First-principles data

| Compound | System | Theory | Remark | Result |
|---|---|---|---|---|
| V_O+2H complex in a-InGaZnO4 | mean value over the sites | DD-PBE0 | a learned potential made the glass; not checked against measurements | minimum activation barrier for one-step conversion of two M–H bonds to one M–H bond and one O–H bond at charge 0 1.39 eV; lowest E_m for one H jump from metal to metal, charge 0 0.78 eV |
| an O vacancy holding one H in amorphous In-Zn oxide (In:Zn = 1:5) | mean over sites | hybrid DFT (HSE06) | a learned potential made the glass; not checked against measurements; in r2SCAN it would probably ionise first at some sites | lowest saddle-point energy relative to the metal-bound H state for a single hop to a hydroxyl, q = +1 1.34 eV |
| amorphous indium gallium oxide (In:Ga = 2:1 in atomic ratio) with interstitial hydrogen | average over 4 sites with 2 In and 1 Ga in the first cation shell of the hydroxyl O | hybrid DFT (HSE06) | a learned potential made the glass; not checked against measurements | lowest barrier for a single proton hop to another O in the +1 charge state 0.76 eV |
| two H at a single O vacancy site in amorphous In Zn oxide with In and Zn in the atomic ratio 1:3 | mean value over the sites | DD-PBE0 | a learned potential made the glass; not checked against measurements; in r2SCAN it would probably ionise first at some sites; a larger cell would probably lower r2SCAN's barrier at some sites | minimum activation barrier for one-step conversion of two M–H bonds to one M–H bond and one O–H bond at charge 0 1.30 eV |
| two H at a single O vacancy site in amorphous In Zn oxide with In and Zn in the atomic ratio 1:1 | mean value over the sites | HISS | a learned potential made the glass; not checked against measurements; a larger cell would probably lower r2SCAN's barrier at most sites | smallest single-jump barrier from two H on metal atoms to molecular H2 in the 0 charge state 1.37 eV; minimum activation barrier for one-step conversion of two M–H bonds to one M–H bond and one O–H bond at charge 0 1.21 eV |
| two H trapped at one O vacancy in amorphous In–Ga–Zn–O with an In:Ga:Zn cation ratio of 3:1:2 | mean value over the sites | DD-PBE0 | a learned potential made the glass; not checked against measurements; in r2SCAN it would probably ionise first at some sites; a larger cell would probably lower r2SCAN's barrier at some sites | minimum activation barrier for one-step conversion of two M–H bonds to one M–H bond and one O–H bond at charge 0 1.17 eV |
| interstitial H in amorphous In-Ga-Zn oxide (In:Ga:Zn = 3:1:1) | mean over sites | HISS | a learned potential made the glass; not checked against measurements; only 6 of 32 sites gave a value; a larger cell would probably lower r2SCAN's barrier at most sites | lowest saddle-point energy relative to the metal-bound H state for a single hop to a hydroxyl, q = -1 0.92 eV |
| H interstitial in amorphous In-Ga-Zn-O (In:Ga:Zn = 2:2:1) | mean value over the sites | DFT (r2SCAN) | a learned potential made the glass; not checked against measurements | lowest barrier for a single proton hop to another O in the +1 charge state 0.67 eV |
| one H sitting in an O vacancy of amorphous Ga-Zn oxide having Ga:Zn = 1:5 | mean value over the sites | DFT (r2SCAN) | a learned potential made the glass; not checked against measurements | lowest saddle-point energy relative to the metal-bound H state for a single hop to a hydroxyl, q = +1 1.28 eV; lowest E_m for one H jump from metal to metal, charge +1 1.46 eV |
| an O vacancy holding one H in amorphous In2O3 | mean over sites | DFT (r2SCAN) | a learned potential made the glass; not checked against measurements; in r2SCAN it would probably ionise first at some sites | lowest saddle-point energy relative to the metal-bound H state for a single hop to a hydroxyl, q = +1 1.18 eV |
| V_O in a-In-Ga-Zn-O (In:Ga:Zn = 1:4:1) | O coordination 2 Ga + 1 Zn, mean of 7 sites | hybrid DFT (HSE06) | a learned potential made the glass; not checked against measurements | minimum single-hop barrier for vacancy migration, q = +2 1.03 eV |
| interstitial H2 molecule in a-GaZnO with Ga:Zn = 5:1 | void-adjacent site average | HISS | a learned potential made the glass; not checked against measurements | barrier height of the easiest single hop taking H2 to one H on metal and an OH group, charge state 0 0.96 eV; minimum activation energy for a single H2 diffusion jump in the 0 charge state 0.89 eV |
| V_O defect in amorphous In-Ga oxide, In/Ga = 3/1 | mean for 5 oxygen sites, each surrounded by 3 In | hybrid DFT (HSE06) | a learned potential made the glass; not checked against measurements | minimum single-hop barrier for vacancy migration, q = +2 0.45 eV |
| V_O in a-In-Ga-Zn-O (In:Ga:Zn = 1:1:2) | mean value over the sites | DD-PBE0 | a learned potential made the glass; not checked against measurements; in r2SCAN it would probably ionise first at most sites; a larger cell would probably lower r2SCAN's barrier at most sites | minimum single-hop barrier for vacancy migration, q = 0 1.86 eV |
| an O vacancy holding one H in amorphous In-Ga-Zn oxide (In:Ga:Zn = 3:2:1) | mean over 3 sites with 2 In + 2 Ga around the site | hybrid DFT (HSE06) | a learned potential made the glass; not checked against measurements; in r2SCAN it would probably ionise first at some sites | lowest saddle-point energy relative to the metal-bound H state for a single hop to a hydroxyl, q = +1 1.20 eV; lowest E_m for one H jump from metal to metal, charge +1 1.84 eV |
| H interstitial in amorphous In-Ga-Zn-O (In:Ga:Zn = 5:1:6) | mean value over the sites | hybrid DFT (HSE06) | a learned potential made the glass; not checked against measurements; in r2SCAN it would probably ionise first at some sites | lowest E_m for one H jump from metal to metal, charge -1 0.80 eV |